Calculated properties

Calculations on the point defect Ta_Mo in MgMo2Si2 (space group P4/mbm) (1 in 12) with r2SCAN yield a lattice parameter a of 6.623 Å, a unit-cell parameter c of 3.328 Å, a mean distance between the dopant and its 6 nearest neighbours of 2.584 Å and a volumetric strain based on volume per atom of 0.657 %.
Calculations on Si3CGe2 (space group P3m1) with r2SCAN yield a lattice parameter a of 3.654 Å and a unit-cell parameter c of 9.061 Å.
With r2SCAN, we obtain for the point defect Ca_Lu in pyrochlore lutetium stannate (1 in 8) a lattice parameter a of 10.32 Å, a mean distance between the dopant and its 8 nearest neighbours of 2.493 Å and a volumetric strain based on volume per atom of 0.671 %.
With r2SCAN, we obtain for the point defect Se_Te in Sc6IrTe2 (space group P31m) (1 in 12) a lattice parameter a of 7.724 Å, a unit-cell parameter c of 3.841 Å, a mean distance between the dopant and its 9 nearest neighbours of 2.982 Å and a volumetric strain based on volume per atom of -0.320 %.
Calculations on the point defect Ga_Ti in L12 TiRh3 (1 in 8) with r2SCAN yield a lattice parameter a of 3.819 Å, a mean distance between the dopant and its 12 nearest neighbours of 2.698 Å and a volumetric strain based on volume per atom of -0.124 %.
Calculations on TaVSi (space group P-62m) with r2SCAN yield a lattice parameter a of 6.692 Å and a unit-cell parameter c of 3.404 Å.
With r2SCAN, we obtain for Au substituting for Cu (4-fold site) in La2PdCu3As4 (space group C222) (1 in 9) (remark: doubtful: the k-mesh, or the interpolation on it, may be too coarse) a lattice parameter a of 6.180 Å and a cell parameter along the b axis of 6.226 Å.
With r2SCAN, we obtain for the point defect Al_Nb in M-yttrium niobate (1 in 4) a lattice parameter a of 7.076 Å, a cell parameter along the b axis of 10.97 Å, a unit-cell parameter c of 5.085 Å, a mean distance between the dopant and its 4 nearest neighbours of 1.802 Å and a volumetric strain based on volume per atom of -0.833 %.